Q: What does hybrid DFT (HSE06) give for the (001) surface of Ni8ZnSi2 (space group Immm) (5.3 Å film)?
A: The net magnetization is 0.3 μ_B/atom.

Task: estimate the hybrid DFT (HSE06) result for the (010) surface of VTaO4 (space group P21/c) (9.4 Å film).
Answer: net magnetization 0.3 μ_B/atom

Task: estimate the LAK result for FeAl₂Cd₄ (space group #12).
Answer: net magnetization 0.3 μ_B/atom

Task: estimate the DFT (r2SCAN) result for a (110)-oriented surface of V₃Se₄ (space group #12) (t_film = 6.4 Å) (remark: not the ground state).
Answer: net magnetization 1.0 μ_B/atom